BaMn2PAs [I4mm], (100) face, 3.8 Å film; HSE; magnetic moment 1.60 μB per atom
Co2PtNi2 [I4/mmm], (110) face, 3.6 Å film; HSE03 (remark: doubtful: the cells may be in different spin or electronic states, so their differences needn't come from the stated change); magnetic moment 1.29 μB per atom
Ti2CoPd [P4/mmm]; LDA; magnetic moment 0.00 μB per atom
Ba2CuAgNi2F12 [C2]; LDA; magnetic moment 0.33 μB per atom
Fe3Pt2Pd, (101) film, about 10 Å thick ({301} on the underlying tetragonal axes); GGA-PBEsol; magnetic moment 1.67 μB per atom
CsRbMgMnF6 [Pmmm]; RS-DDH; magnetic moment 0.50 μB per atom
CsYMnBr6 [P312], (11-20) surface, 14.0 Å film; r²SCAN; magnetic moment 0.56 μB per atom
VTe2 [R3m], freestanding sheet, 2 layers; r2SCAN+D3(BJ); magnetic moment 0.33 μB per atom
MnNi2Zn [I4/mmm], (100) face, 7.5 Å film; GGA-PBEsol; magnetic moment 1.08 μB per atom
UNCl [P4/nmm], (100) face, 15.3 Å film; r²SCAN; magnetic moment 0.67 μB per atom
Cs2RbMnO4 [Imm2], (100) surface, 15.7 Å film; HSE; magnetic moment 0.25 μB per atom
Cu4Ni2SiGeO10 [Cm]; GGA-PBEsol (remark: doubtful: a reported test of magnetic order or of stability may not show what is said of it); magnetic moment 0.23 μB per atom
LaFeSi2 [Cmcm], (100) surface, 10.3 Å film; optB88-vdW; magnetic moment 0.41 μB per atom
Li3CeSb2 [P-3m1], (10-10) face, 3.9 Å film; HSE; magnetic moment 0.17 μB per atom
UAs2 [P4/nmm], (100) face, 5.9 Å film; LDA; magnetic moment 0.45 μB per atom
YMn3Al4O12 [Im-3]; r²SCAN (remark: not the ground state); magnetic moment 0.60 μB per atom
PtNi3 [R-3m], (10-10) face, 4.5 Å film; HISS; magnetic moment 0.83 μB per atom
CoCrAs2 [Pmn2_1]; HSEsol; magnetic moment 0.88 μB per atom
Nb2Mn3Al [P6_3/mmc], (10-10) face, 12.5 Å film; GGA-PBEsol; magnetic moment 0.42 μB per atom
VCo4Ga3 [I4/mmm], (100) face, 8.0 Å film; r²SCAN (remark: doubtful); magnetic moment 0.40 μB per atom
CsMnBr3 [P6_3/mmc]; MS1 (remark: not the ground state); magnetic moment 1.00 μB per atom
Co4FePtNi12 [P-1]; GGA-PBEsol; magnetic moment 0.97 μB per atom
VRh8, (100) film, about 8 Å thick ({110} on the underlying cubic axes), with Ni for the outermost Rh; r²SCAN (remark: doubtful); magnetic moment 0.45 μB per atom
Rb2RhCo2S4 [Fmmm], (110) face, 4.9 Å film; HSE; magnetic moment 0.56 μB per atom
scheelite EuVO4, (001) face, 8.5 Å film; r²SCAN; magnetic moment 1.00 μB per atom
Ir6NiGa5 [Immm], (001) face, 6.4 Å film; HSE; magnetic moment 0.13 μB per atom
SrFe2ZrO6 [Pmn2_1], (010) face, 11.0 Å film; HSE (remark: not the ground state; doubtful: the cells may be in different spin or electronic states, so their differences needn't come from the stated change); magnetic moment 0.80 μB per atom
BaMnFeAs2 [I-4m2], (100) face, 7.9 Å film; r²SCAN (remark: doubtful); magnetic moment 1.39 μB per atom
Co5Pt2 [C2/m], (001) surface, 11.4 Å film; GGA-PBEsol; magnetic moment 1.39 μB per atom
Co2ZnAl3 [P4/mmm], (110) surface, 8.1 Å film; MVS; magnetic moment 0.26 μB per atom
KFeAs [P4/nmm]; GGA-PBEsol; magnetic moment 0.05 μB per atom
HfVO4 [P2/c]; HSE; magnetic moment 0.17 μB per atom